{"compound": "trigonal Pb₄Cd₂Se₅Te", "space_group": "P3̄m1, trigonal", "system": "-0.75% equibiaxial strain in (0001)", "method": "HSE06", "lowest optical phonon at the zone centre (negative if imaginary) [cm⁻¹]": 25.81}
{"compound": "tetragonal V₂MoAu", "space_group": "P4/mmm, tetragonal", "method": "PBEsol", "density of states within about 0.2 eV of the Fermi level [states/eV per atom]": 1.106, "mean Fermi velocity [10⁵ m/s]": 2.711, "shear modulus (Hill average) [GPa]": 71.55, "Young's modulus (Hill average) [GPa]": 193.1, "elastic constant C11 [GPa]": 313.8, "elastic constant C12 [GPa]": 178.3}
{"compound": "W2Nb2Si7Ge", "space_group": "I4mm", "method": "r2SCAN", "lowest optical phonon at the zone centre (negative if imaginary) [cm⁻¹]": 153.4}
{"compound": "monoclinic Cs₄KNaAt₆", "space_group": "C2/m, monoclinic", "method": "r2SCAN", "calculated band gap [eV]": 3.5}
{"compound": "hexagonal YAg₂Al", "space_group": "P6₃/mmc, hexagonal", "method": "HSE06", "density of states within about 0.2 eV of the Fermi level [states/eV per atom]": 0.464}
{"compound": "cubic ZrNbMoCu", "space_group": "F4̄3m, cubic", "system": "in the ZrNbMoIr lattice", "method": "LDA", "density of states within about 0.2 eV of the Fermi level [states/eV per atom]": 0.853, "mean Fermi velocity [10⁵ m/s]": 3.862}
{"compound": "trigonal KMgSbCl₆", "space_group": "P312, trigonal", "method": "PBEsol", "elastic constant C33 [GPa]": 13.97, "elastic constant C44 [GPa]": 6.75, "Poisson's ratio (Hill average)": 0.323, "longitudinal speed of sound in a polycrystal [km/s]": 3.120, "transverse speed of sound in a polycrystal [km/s]": 1.596, "elastic Debye temperature [K]": 172.5}
{"compound": "cubic RhAgCu₄", "space_group": "F4̄3m, cubic", "method": "r2SCAN", "density [g/cm³]": 10.05, "mean distance to the nearest neighbour [Å]": 2.519, "lattice constant a [Å]": 6.749, "mean distance from the Ag site to its 16 nearest neighbours [Å]": 2.830}
{"compound": "Cu2TiAs2", "space_group": "P-3m1", "method": "LDA", "energy of formation [eV per atom]": -0.3}
{"compound": "trigonal Cd₃ZnS₃Te", "space_group": "P3m1, trigonal", "method": "PET-OMat-S (machine-learned potential)", "bulk modulus [GPa]": 48}
{"compound": "trigonal CsNaSeF₆", "space_group": "P312, trigonal", "system": "(0001) plane strained biaxially by +2%, remaining dimensions unchanged", "method": "LDA", "calculated band gap [eV]": 4.4}
{"compound": "cubic SrCaPtCu", "space_group": "F4̄3m, cubic", "method": "r2SCAN", "calculated band gap [eV]": 0.0}